Calculated properties

Crystal, System, Theory, Remark, Mean initial-state N 1s binding energy shift relative to the electrode-interior average [eV], Minimum initial-state N 1s binding energy minus the mean value inside the electrode [eV], Upper end of the range of initial-state N 1s XPS shifts relative to the mean line within the electrode [eV]
a-Al2O3 between two TaN(001) contacts, model's 39 N atoms bonded to six Ta in the electrode in a stack, PBEsol on r2SCAN geometries, "atoms' shifts narrowly missed their lab check; one small model of the interface; the stack has a lower, rebuilt form", 0.10, -0.54, 0.41
a-Al2O3 between two TiN(001) contacts, model's 14 N atoms bonded to five Ti and one Al in the electrode in a stack, PBEsol on r2SCAN geometries, "atoms' shifts narrowly missed their lab check; one small model of the interface; the stack has a lower, rebuilt form", -0.19, -0.33, 0.01